Calculated properties

Cs₂Ge₄O₇ in P-3m1, No. 164 | r2SCAN | distance between the nearest germanium and oxygen atoms: 1.73 Å | distance between the nearest cesium and oxygen atoms: 3.07 Å
LaIrBr in P-3m1 | r2SCAN+rVV10 | interband threshold energy Eib: 0.73 eV | solar absorptance of an opaque sample: 60 % | fraction of daylight transmitted by a 10-nm-thick film: 42 % | width of the hyperbolic frequency range: 0.00 eV | average interband dielectric loss factor ε″ over the 800–2500 nm band: 9.6
Na₂Ni₃Se₄ in Fmmm, No. 69 | r2SCAN | electronic band gap at the r2SCAN level without SOC: 0.18 eV
CaGa₂Te₄ in I422, No. 97 | r2SCAN+rVV10 | band-gap shift per unit pressure: -90.5 meV/GPa | calculated derivative of the band gap with respect to ln V: 2.80 eV | calculated direct-gap volume deformation potential aV: 1.27 eV | bulk modulus of elasticity: 30.9 GPa
Sc₄RhAu₃ in Pmmm, No. 47 | r2SCAN (remark: metallic, and in good metals electrons carry most of the heat) | B/G: 3.12 | longitudinal wave speed cL: 4.25 km s⁻¹ | transverse wave speed cT: 2.01 km s⁻¹ | mean sound velocity vm: 2.27 km s⁻¹ | Debye temperature: 254 K | amorphous limit of the lattice thermal conductivity: 0.65 W/m-K
CaBi2O4 in R3m | r2SCAN | volume: 17.3 Å³ per atom
calcium magnesium metasilicate in C2/c, No. 15 | HSE06 | calculated band gap: 6.50 eV
Sc₄MgZn in P4/mmm, No. 123 | r2SCAN | electric field gradient (EFG) Vzz at magnesium nuclei: -0.45 ×10²¹ V/m² | magnesium electric field gradient (EFG) asymmetry parameter: 0.00 | Mg quadrupolar coupling constant CQ (absolute value): 2.14 MHz | max. NQR freq. (Mg): 0.643 MHz | electric field gradient (EFG) Vzz at zinc nuclei: -0.98 ×10²¹ V/m² | zinc electric field gradient (EFG) asymmetry parameter: 0.00